Computed values

Compound & Space group & System & Functional & Remark & Work function [eV] \\
\hline
GeCSi6 & Cm & (010) surface, 9.1 Å film & DFT (LDA) & - & 4.96 \\
orthorhombic Al$_{4}$CuPt(110) & Cmme & 6.7 Å film & DFT (PBE) & - & 4.43 \\
VB & - & thin film exposing the (001) face, about 9 Å thick, with Ta for the outermost V & DFT (PBE) & - & 3.78 \\
epsilon-Ti$_{2}$N(001) & P4$_{2}$/mnm & 6.0 Å film & DFT (PBE) & - & 2.88 \\
Nb2Cr2CN & P4mm & (110) surface, 8.6 Å film & DFT (r2SCAN) & doubtful & 4.15 \\
cubic Ag$_{3}$Pt(111) & Pm$\bar{3}$m & 9.3 Å film & PW91 & - & 4.83 \\
rhombohedral ZrHfC$_{2}$(10$\bar{1}$0) & R$\bar{3}$m & 5.7 Å film & DFT (PBEsol) & - & 3.95 \\
orthorhombic FeOCl & Pmmn & 2D sheet, 3 layers & optB88-vdW & not the ground state & 6.56 \\
Ba2AlAs & - & (010) film, about 8 Å thick (on the ordered crystal's own axes), with Ga for the outermost Al & DFT (PBE) & - & 2.92 \\
RbLi4La & P6/mmm & (11-20) surface, 7.8 Å film & AM05 & - & 1.90 \\
orthorhombic Cu$_{2}$CoTi(110) & Pmmm & 8.7 Å film & DFT (PBE) & doubtful & 4.38 \\
hexagonal MoSiC$_{2}$(10$\bar{1}$0) & P6$_{3}$mc & 8.0 Å film & DFT (PBEsol) & - & 4.57 \\